Mg4Sc5Ni (P4/mmm), +2% uniaxial strain along [001], other dimensions held
functional: DFT (PBEsol)
calculated bandgap: 0.00 eV

Ca2Ag2MnNi7 (Pm)
functional: HSE06 hybrid DFT
calculated bandgap: 0.00 eV

Al₆PSb₅ (Pmmm)
functional: WC
calculated bandgap: 0.00 eV

TaMoRuCo4Rh (Amm2), +3% uniaxial strain along [100]
functional: BLYP
calculated bandgap: 0.00 eV

Sr₂La₂NiW₂O₁₂ (R-3m), P = 20 GPa
functional: PBEsol+DMFT
calculated bandgap: 2.62 eV

SmS₂ (P4/nmm)
functional: rVV10
calculated bandgap: 0.00 eV

ZrPt2S6 (C2/m), -1.5% uniaxial strain along [010], other dimensions held
functional: vdW-DF-cx
calculated bandgap: 0.91 eV

Au₂CO₃ (P2₁/m)
functional: HSE06+D3(BJ)
calculated bandgap: 1.47 eV

GeCl₃ (R-3), P = 4 GPa
functional: mBEEF
calculated bandgap: 4.12 eV

Rb₂Pb₃Te₅ (C2/m)
functional: DFT (PBEsol)
calculated bandgap: 0.00 eV

β-quartz GeO₂
functional: evGW0@r2SCAN
calculated bandgap: 7.01 eV
experiment: GeO2 (amorphous): optical gap = 5.6 eV (absorption edge, fused glass)

CoPt₄Cu₃ (I4/mmm)
functional: HSE06 hybrid DFT
calculated bandgap: 0.00 eV

Ti2ZnN (P63/mmc), +2.25% shear strain between [0001] and [11-20]
functional: r2SCAN-L
calculated bandgap: 0.00 eV

Zr₈Cu₂AsP (P4/m)
functional: DFT (PBEsol)
calculated bandgap: 0.00 eV

Co₂Ag₂Cu₃ (R3m), P = 9 GPa
functional: DFT (PBEsol)
calculated bandgap: 0.00 eV

TiPdNiAl (P-6m2)
functional: DFT (PBEsol)
calculated bandgap: 0.00 eV

CdHg3MgSe5 (Imm2)
functional: B3LYP
calculated bandgap: 0.93 eV

Rh₅TlAl₄ (P4/mmm), shear strain of +1.2% between the [100] and [001] directions
functional: HSE03
calculated bandgap: 0.00 eV

ScIr₂Al (Fm-3m), using the ScIr₂Cd cell parameters
functional: MS2
calculated bandgap: 0.00 eV

Sr₄SeTe₃ (Cmmm), +2.4% axial strain along [100] at fixed cross-section
functional: DSH
calculated bandgap: 2.95 eV

GeO (I4/m)
functional: vdW-DF2
calculated bandgap: 1.78 eV

Ba₂SrCu₃As₃ (R32), +1% axial strain along [11-20] at fixed cross-section
functional: DFT (PBEsol)
calculated bandgap: 0.00 eV

C20H18 (C2)
functional: r2SCAN+D3(BJ)
calculated bandgap: 3.10 eV

Y₂Pd₂O₅ (P4₂/m)
functional: HSE06 hybrid DFT
calculated bandgap: 3.06 eV

AgAlSe₂ (Fdd2)
functional: DFT (PBEsol)
remark: doubtful: it relaxed to a cell whose proportions differ from the given one's by over 8%
calculated bandgap: 1.08 eV
experiment: AgAlSe2 (chalcopyrite, I-42d): band gap = 2.55 eV

HfPbO₄ (Cmmm)
functional: GLLB-SC
calculated bandgap: 2.89 eV

SnGe₃Pb₆ (R3m)
functional: DFT-LDA
calculated bandgap: 0.00 eV

InGaCrAlO6 (R3), spins up-up-down
functional: HSE06 hybrid DFT
calculated bandgap: 4.04 eV

Mg₆PbO₈ (Fm-3m)
functional: DD-PBE0
calculated bandgap: 4.80 eV

PtCu₅ (Cmmm), P = 5 GPa
functional: HSE06 hybrid DFT
calculated bandgap: 0.00 eV

zircon-type GdVO₄, -2.4% axial strain along [001] at fixed cross-section
functional: HSE06 hybrid DFT
calculated bandgap: 4.52 eV

InB₂As₃ (P6₃/m)
functional: HISS
calculated bandgap: 0.00 eV